Computed values

## ZnCrF5 (C2/c, no. 15), start: HSE06
G0W0@HSE06 results
HSE06+G0W0 band gap: 7.60 eV
smallest same-spin direct gap from G0W0 on top of HSE06: 7.72 eV
spin splitting of the conduction band edge (HSE06+G0W0): 0.00 eV
exchange splitting of the valence band maximum from G0W0 on top of HSE06: 0.00 eV

## AgSnF6 (P-1), start: HSE06
G0W0@HSE06 results
HSE06+G0W0 band gap: 5.24 eV
smallest same-spin direct gap from G0W0 on top of HSE06: 5.31 eV
spin splitting of the conduction band edge (HSE06+G0W0): 2.33 eV
exchange splitting of the valence band maximum from G0W0 on top of HSE06: 0.09 eV

## Ti2VO4 (C2/c, no. 15), start: HSE06
G0W0@HSE06 results
HSE06+G0W0 band gap: 2.17 eV
smallest same-spin direct gap from G0W0 on top of HSE06: 2.24 eV
spin splitting of the conduction band edge (HSE06+G0W0): 0.00 eV
exchange splitting of the valence band maximum from G0W0 on top of HSE06: 0.00 eV

## MnSnF6 (R-3, no. 148), start: HSE06
G0W0@HSE06 results
HSE06+G0W0 band gap: 6.80 eV
smallest same-spin direct gap from G0W0 on top of HSE06: 6.80 eV
spin splitting of the conduction band edge (HSE06+G0W0): 0.00 eV
exchange splitting of the valence band maximum from G0W0 on top of HSE06: 0.00 eV